Formula  Symmetry  Case  expt.  Method  Remark  Result
Au2Pd3In  P-6m2  -  -  GGA-PBEsol  -  elastic constant C33 178.0 GPa; elastic constant C44 19.47 GPa; Drude plasma energy (mean over directions) 4.725 eV; Drude plasma energy (in the basal plane) 4.924 eV; Drude plasma energy (along c) 4.299 eV; resistivity times mean free path, ρλ (mean over directions) 7.972 10⁻¹⁶ Ω m²
YIr2Sn  I4/mmm  -  -  MACE-MPA-0 (machine-learned potential)  -  elastic constant C44 77.36 GPa; Poisson's ratio (Hill average) 0.325; longitudinal speed of sound in a polycrystal 4.259 km/s; transverse speed of sound in a polycrystal 2.170 km/s; elastic Debye temperature 274.0 K
Mg4ZnHgO6  C2/m  -  -  r2SCAN+D3(BJ)-ATM  doubtful  hole mass (harmonic mean over directions) 1.327 m_e
BaPt2In2  I4/mmm  -  -  r²SCAN  -  volume 24.3 Å³/atom
Pd2MgCu3  P4/mmm  -  -  HSE  -  lowest optical phonon at the zone centre (negative if imaginary) 90.97 cm⁻¹
alpha-Ta  -  -1% (111) biaxial strain  -  PET-OMAD-S (machine-learned potential)  -  energy relative to the unstrained cell 1.331 meV/atom; mean in-plane stress, positive in tension -1.290 GPa
In2MnZnF6  Fm-3m  -2% (110) biaxial strain  -  OFR2  -  net moment 0.50 μB/atom
RbAgSeTe2  C2/c  -  -  r2SCAN+D4+SOC  -  density of states within about 0.2 eV of the Fermi level 0.145 states/eV per atom
CrIr5  Cmmm  -  -  GGA-PBEsol  doubtful: two programs disagree under PBEsol  net moment 0.13 μB/atom
YAgO2  P63/mmc  at 4 GPa  -  WC  -  calculated band gap 2.53 eV
Na2PdH6  Fm-3m  +2% uniaxial strain along [001]  -  MS0  -  volume 10.6 Å³/atom
AuCd2InSe4  Cm  -  -  r2SCAN+D3(BJ)-ATM  -  volume 27.9 Å³/atom
Pd3In2Ge  P6/mmm  -  -  r²SCAN  -  volume 19.6 Å³/atom
TiSi2  Cmcm  in the ZrSi2 lattice  unstrained TiSi2 (C49, Cmcm): band gap = 0 eV (metallic, no gap)  LDA  -  calculated band gap 0.00 eV
Nb2TiNi  P4mm  -  -  mBEEF  doubtful  mean Fermi velocity 2.027 10⁵ m/s
MnPtO4  I4_1md  -  -  GGA-PBEsol  -  density of states within about 0.4 eV of the Fermi level 0.361 states/eV per atom; largest spin moment on one atom 2.248 μB
RuPdAlGa  Pmmm  -  -  PET-OMAD-S (machine-learned potential)  -  shear modulus (Hill average) 86.08 GPa; Young's modulus (Hill average) 223.4 GPa; Poisson's ratio (Hill average) 0.298; longitudinal speed of sound in a polycrystal 5.656 km/s; transverse speed of sound in a polycrystal 3.036 km/s; elastic Debye temperature 423.7 K
BaSrInRh3O8  R3m  -  -  GGA-PBEsol  -  shear modulus (Hill average) 29.52 GPa; Young's modulus (Hill average) 82.01 GPa; elastic constant C11 215.7 GPa; elastic constant C12 100.8 GPa; elastic constant C13 76.03 GPa; elastic constant C33 182.9 GPa
TiRhGa  P6_3/mmc  -  -  HSE  -  density of states within about 0.2 eV of the Fermi level 0.449 states/eV per atom
ScInAlN3  P3m1  -  -  PET-OMAD-S (machine-learned potential)  -  elastic constant C44 102.9 GPa; Poisson's ratio (Hill average) 0.260; longitudinal speed of sound in a polycrystal 7.880 km/s; transverse speed of sound in a polycrystal 4.486 km/s; elastic Debye temperature 674.5 K
Rb2CrF5  P4/mmm  +1.5% (001) biaxial strain  -  HSE  -  strain normal to the (001) plane -0.311 %
HfZrTiS6  P3m1  -1.5% uniaxial strain along [11-20]  -  HLE17  -  calculated band gap 0.56 eV
RhPtZnIn  Pmmm  -  -  GGA-PBEsol  -  energy of formation -0.46 eV/atom
ordered Mg0.5Hg0.5O  R-3m  -  -  r²SCAN  -  hole mass (harmonic mean over directions) 1.345 m_e